First-principles data

At the MACE-MPA-0 (machine-learned potential) level, BaPd5 (space group P6/mmm, #191) (in the CaPd5 lattice) shows an incompressibility of 119 GPa. At the PET-OMat-S+D3(BJ) (machine-learned potential) level, Zn2GeP2I2 (space group C2) shows an incompressibility of 31 GPa. According to MACE-MPA-0+D3(BJ) (machine-learned potential), Mg4HfSiO8 (space group F-43m, #216) has an incompressibility of 157 GPa. At the DFT-PBEsol level, gold (Au) (remark: doubtful) shows an incompressibility of 176 GPa. Measurements on Au (Fm-3m) find a bulk modulus of 169 GPa (298 K). At the PET-MAD-S 1.6 (machine-learned potential) level, TaPtSi2 (space group Pmn21) shows an incompressibility of 162 GPa. According to SevenNet-l3i5 (machine-learned potential), PtPdGeSi (space group Pm) has an incompressibility of 141 GPa. At the PET-OMat-S (machine-learned potential) level, GaAl2P3 (space group Imm2) shows an incompressibility of 79 GPa. According to DFT-PBE, NiW3 (space group Fm-3m, #225) has an incompressibility of 267 GPa. According to MACE-MPA-0 (machine-learned potential), MgAl2HfO6 (space group P4/mmm, #123) has an incompressibility of 199 GPa. According to DFT-PBE, ordered Sn0.5Ge0.5O2 (space group Cmmm, #65) has an incompressibility of 188 GPa. According to MACE-MPA-0 (machine-learned potential), NbTiN2 (space group P4/mmm, #123) has an incompressibility of 280 GPa. According to DFT (r2SCAN), ordered Ge0.75Si0.25 (space group P-4m2, #115) has an incompressibility of 76 GPa. According to MACE-MPA-0 (machine-learned potential), CoNi3Ge2Si2 (space group Pm, #6) has an incompressibility of 155 GPa. At the SevenNet-l3i5 (machine-learned potential) level, ordered MgHf0.5Zr0.5Si (space group P-3m1, #164) shows an incompressibility of 80 GPa. According to SevenNet-l3i5 (machine-learned potential), TiRuPtAl (space group P4mm, #99) has an incompressibility of 241 GPa. According to DFT (r2SCAN), In2AlP2As (space group P3m1) has an incompressibility of 70 GPa.